HSE06 gives hexagonal calcium sulfide CaS (P6$_3$/mmc, hexagonal) (+1% [11-20] uniaxial strain, lateral dimensions fixed) a calculated energy band gap of 3.64 eV. When unstrained CaS (Fm-3m) is measured, the band gap is 4.4 eV.

PBEsol gives NaRhF6 (R-3, rhombohedral) a S-wave velocity of the polycrystalline material of 1.334 km/s and a θ$_D$ from the mean sound velocity of 175.0 K.